Calculations on the band of the Si-H stretch of SiH bonded to three Si (3 modes per cell) at the reacting site after the step PH3(g) → PH2* + H* (at two bonded surface atoms (bare Si and bare Si)) on otherwise hydrogen-covered silicon (110) face (computational cell 1.3 nm² in area) with r2SCAN+rVV10 (remark: the product may have lower forms) yield a harmonic wavenumber of the band's lowest mode of 2143 cm-1 and a harmonic wavenumber of the band's highest mode of 2167 cm-1.
Calculations on the band of the bend of CH bonded to two C and Hf (mixed with the C-C stretch of CH bonded to two C and Hf; O-C stretch of CH3 bonded to O; the 2nd highest in wavenumber of 5 such; 6 modes per cell) at the reacting site after the step O-H* + Hf(MeCp)2Me(OMe) → O-Hf(MeCp)2(OMe)* + CH4 on α-cristobalite SiO2(101) with 4.9 single silanols per nm² (1.6 nm² cell) with r2SCAN+rVV10 (remark: such values missed their lab check in r2SCAN+rVV10; the product may have lower forms) yield a harmonic wavenumber of the band's lowest mode of 1057 cm-1, a harmonic wavenumber of the band's highest mode of 1098 cm-1, a harmonic wavenumber (as seen by a field normal to the surface) of 1062 cm-1 and a harmonic wavenumber (as seen by a field parallel to the surface) of 1068 cm-1.
With r2SCAN+rVV10, we obtain for the band of the antisymmetric C-H stretch of CH3 bonded to C (6 modes per cell) at the reacting site after the step N-H* + Hf(NEtMe)4 → N-Hf(NEtMe)3* + HNEtMe on NH2/NH-terminated β-Si3N4(0001) (6.0 NH2 nm⁻², 6.0 NH nm⁻²) (computational cell 1.5 nm² in area) (remark: such values missed their lab check in r2SCAN+rVV10; the product may have lower forms) a harmonic wavenumber of the band's lowest mode of 3073 cm-1, a harmonic wavenumber of the band's highest mode of 3102 cm-1, a harmonic wavenumber (as seen by a field normal to the surface) of 3094 cm-1 and a harmonic wavenumber (as seen by a field parallel to the surface) of 3084 cm-1.